DFT results

We ran r2SCAN+U+rVV10 on HgInVCl6 (space group C2) and found that its NN V–Cl separation is 2.38 Å, its NN In–Cl separation is 2.51 Å and its NN Hg–Cl separation is 3.55 Å.